Formula  Space group  Functional  Result
La2RuGa2 intermetallic  C2/m, No. 12  r2SCAN meta-GGA  nearest neighbours (Ru–Ga) 2.54 Å; nearest neighbours (La–Ru) 2.95 Å; nearest neighbours (La–Ga) 3.09 Å
yttrium iridium germanide (Y2IrGe2)  P4/mbm, No. 127  r2SCAN meta-GGA  nearest neighbours (Ge–Ge) 2.56 Å; nearest neighbours (Ir–Ge) 2.59 Å; nearest neighbours (Y–Ge) 2.85 Å
La2MnNbN5  Cmc21  r2SCAN meta-GGA  nearest neighbours (Mn–N) 1.77 Å; nearest neighbours (Nb–N) 1.88 Å; nearest neighbours (La–N) 2.52 Å
europium uranium telluride (EuUTe4)  Imm2, No. 44  r²SCAN+rVV10  nearest neighbours (Te–Te) 3.01 Å; nearest neighbours (U–Te) 3.07 Å; nearest neighbours (Eu–Te) 3.15 Å
Sr2Mn2CuAs2O2  I-4m2, No. 119  r2SCAN meta-GGA  nearest neighbours (Mn–O) 2.03 Å; nearest neighbours (Cu–As) 2.51 Å; nearest neighbours (Mn–As) 2.51 Å; nearest neighbours (Sr–O) 2.63 Å
ScHf2Ru3 intermetallic  P-3m1, No. 164  r2SCAN meta-GGA  nearest neighbours (Hf–Ru) 2.75 Å; nearest neighbours (Sc–Ru) 2.77 Å
silver scandium zirconium telluride (Ag3Sc3ZrTe8)  R-3m, No. 166  r²SCAN+rVV10  nearest neighbours (Sc–Te) 2.93 Å; nearest neighbours (Zr–Te) 2.94 Å; nearest neighbours (Ag–Te) 3.00 Å
RbLu(SeO4)2  P-3, No. 147  r2SCAN meta-GGA  nearest neighbours (Se–O) 1.61 Å; nearest neighbours (Lu–O) 2.19 Å; nearest neighbours (Rb–O) 3.16 Å
SrRhAl5 intermetallic  P4/mmm, No. 123  r2SCAN meta-GGA  nearest neighbours (Rh–Al) 2.56 Å; nearest neighbours (Sr–Al) 3.09 Å
copper vanadium sulfide (CuVS3)  Pnma, No. 62  r2SCAN meta-GGA  nearest neighbours (V–S) 2.17 Å; nearest neighbours (Cu–S) 2.23 Å
TiCoPdSn intermetallic  F-43m, No. 216  r2SCAN meta-GGA  nearest neighbours (Co–Sn) 2.72 Å; nearest neighbours (Ti–Pd) 2.72 Å
manganese copper gallium nitride (Mn4Cu2Ga2N)  P4/mmm, No. 123  r2SCAN meta-GGA  nearest neighbours (Mn–N) 1.95 Å; nearest neighbours (Cu–Ga) 2.60 Å